Calculated properties

- Ni₂InAlO₅ [P2₁/m]: r²SCAN+U energy of formation -2.0 eV per atom
- Ti₂N₂S(0001) slab [P6₃/mmc]: DFT (r2SCAN) ionization potential 6.8 eV
- SrCa₃Pb₂Sn₂Po₆Te₂(101) slab [Fmmm]: r²SCAN+rVV10 surface energy 0.5 J/m²
- Ni₂Fe₃Te₃ [Cmcm]: DFT (r2SCAN) volume 18 Å³ per atom
- YThFe₂B₂ [P4mm]: DFT (r2SCAN) volume 17 Å³ per atom
- TmFePd₆(100) slab [Fm3̄m]: DFT (r2SCAN) surface energy 1.7 J/m²
- Y₃CuO₅ [P2₁/m], spin-paired calculation: DFT (r2SCAN) density 5.33 g/cm³, cohesive energy 6.63 eV/atom
- Y5P4 [I4/m]: hybrid DFT (HSE06) volume 25 Å³ per atom
- KMn₄Fe₂O₁₁(OH) [C2/m]: r²SCAN+U energy of formation -1.8 eV per atom
- KAl2TaO6 [C2/m]: hybrid DFT (HSE06) calculated least direct gap 4.55 eV
- Zr9VO20 [P1]: hybrid DFT (HSE06) largest atomic moment 0.78 μB, magnetisation 0.03 T, lead of parallel spins over the best other order 0.0 meV per magnetic atom
- B₃P₃N₈ [P1̄], spin-paired calculation: hybrid DFT (HSE06) volume 8 Å³ per atom
- ZnFe₃(P₂O₇)₂ [P2₁/c]: r²SCAN+U (remark: not an altermagnet, but too close in energy to one to be ranked) spin polarisation of a current along its best direction 0.00 %, largest altermagnetic splitting 0.00 eV, mean altermagnetic splitting 0.000 eV
- Zn2SiO4 [Imma], (011) surface: DFT (r2SCAN) ionization potential 6.7 eV
- YIrB [P2₁/c]: DFT (r2SCAN) volume 17 Å³ per atom
- GdGaO₂ [R3̄m]: DFT (r2SCAN) energy of formation -2.7 eV per atom
- YS₂ [P2₁/c]: r²SCAN+rVV10 net moment 0.0 μB per atom
- As2TeSeS [P21/m]: hybrid DFT (HSE06) calculated band gap 0.9 eV
- MgGeSb₂ [I4̄2d]: DFT (r2SCAN) volume 31 Å³ per atom
- Nb₅N₄ [P31m]: DFT (r2SCAN) density 8.28 g/cm³, energy above competing phases 49 meV/atom, cohesive energy 6.90 eV/atom, states at Fermi level 0.29 per eV per atom
- NbB₆ [R3̄m]: the RPA on the bulk modulus (on r²SCAN's orbitals) bulk modulus by the RPA 257 GPa
- Ti₂Mn₂FeSn [P3̄m1]: DFT (r2SCAN) net moment 1.0 μB per atom
- Cu₂WReO₆ [R3̄]: r²SCAN+U net moment 0.0 μB per atom
- GeRuSiO₆ [P2₁]: DFT (r2SCAN) volume 11 Å³ per atom
- Ge2Se5 [C2221]: r²SCAN+rVV10 energy of formation -0.2 eV per atom
- MgCdZn₂O₄(102) slab [I4̄2m]: DFT (r2SCAN) surface energy 1.1 J/m²
- Cr2Te2S [Pbcn]: r²SCAN+rVV10 net moment 1.2 μB per atom
- Sc₂Fe₃Si₃ [P4/nmm], compare: mixture: DFT (LDA) calculated band gap in LDA 0.00 eV
- Mn₂O(PO₄) [C2/c]: r²SCAN+U lead of the best altermagnetic order over the best other -0.2 meV per magnetic atom
- MnFe₃Si₄(213̄1) slab [R3]: DFT (r2SCAN) surface energy 2.1 J/m²
- Ba2NiAs2 [Cmce]: DFT (r2SCAN) volume 30 Å³ per atom
- ScGa₂CrSe₆ [Cm]: r²SCAN+rVV10 density 5.15 g/cm³, energy above competing phases 74 meV/atom, cohesive energy 4.01 eV/atom